Simulation summary

crystal  symmetry  system  method  remark  electron affinity χ [eV]
NiPt3O8  -  isolated sheet  DFT (PBEsol)  -  6.31
InScN2(100) surface  #51  11.3 Å film  hybrid DFT (HSE06)  -  3.50
SnTeS4  #10  isolated sheet, 1 layer  r2SCAN+D3(BJ)  -  5.09
AlGaS2Se(010) surface  #8  5.6 Å film  HISS  doubtful: the cells may differ in a second way, such as a distortion that only some of them made, so their differences needn't come from the stated change  3.82
Mg2BaP2O8(10-11) surface  #147  12.0 Å film  HISS  -  1.35
BaPdCl4  Pbcn  (010) surface, 18.6 Å film  HISS  -  3.60
Ba2GeO4(001) surface  #139  19.4 Å film  DFT (LDA)  -  1.12
TlNa2As(010) surface  #11  4.5 Å film  DFT (PBEsol)  -  2.30
MgZn3SeTe3  Cm  (010) surface, 8.5 Å film  DFT (PBEsol)  -  3.48
NaLuSe2  R-3m  (11-20) surface, 4.0 Å film  DFT (PBEsol)  -  3.06
HgGeSe(100) surface  #31  7.8 Å film  HISS  -  4.16
CoBa2N2  -  (001)-cut slab, about 13 Å thick (on the ordered crystal's own axes), with C for the outermost N  DFT (r2SCAN)  -  1.72
CsHSe  P21/m  (010) surface, 11.1 Å film  N12-SX  -  1.26
alpha-UO3(10-10) surface  #164  9.8 Å film  N12-SX  doubtful: the step to a band edge, which was taken from another method's bands, may not hold here  4.78
PbBrI(001) surface  #62  10.6 Å film  PBEsol+D3(BJ)  -  4.00
Cu2ZrSSeTe  C2/m  (001) surface, 21.1 Å film  DFT (r2SCAN)  -  4.02
BiSnCuTe3(110) surface  #11  7.7 Å film  BEEF-vdW  -  4.14
Hg2SeTe  Pmn21  (110) surface, 12.0 Å film  hybrid DFT (HSE06)  doubtful: the cells may differ in a second way, such as a distortion that only some of them made, so their differences needn't come from the stated change  4.09
Mg2CdZnS4  Cm  (010) surface, 6.0 Å film  DFT (LDA)  -  3.88
CoLuH3(100) surface  #63  7.1 Å film  DFT (PBEsol)  -  3.16
AuAgNa2Te2(11-20) surface  #187  7.0 Å film  hybrid DFT (HSE06)  -  3.30
KNa2VSe4  I-42m  (100) surface, 3.7 Å film  hybrid DFT (HSE06)  -  3.56
BeZnTe2  I-42d  (110) surface, 8.3 Å film  WC  -  3.01
AuCuCs2Cl2Br4(100) surface  #139  7.5 Å film  HSEsol  -  4.79
SnAuYCa(110) surface  #216  5.2 Å film  hybrid DFT (HSE06)  -  2.88
PbN3Br  Pnma  (010) surface, 6.3 Å film  WC  -  3.70
Y2S2Se(100) surface  #71  12.0 Å film  DFT (PBEsol)  -  3.33
VLaO4(100) surface  #125  8.6 Å film  r2SCAN+rVV10  -  3.99
Al2InP2Sb(100) surface  #119  8.2 Å film  DFT (LDA)  -  4.19
VRb2Cl3F(100) surface  #71  6.3 Å film  HISS  not the ground state  1.28
Cu2MgSiSe4(100) surface  #121  11.3 Å film  GAM  -  4.41
BaCaSi  Pnma  (010) surface, 7.5 Å film  r2SCAN+D3(BJ)-ATM  -  2.55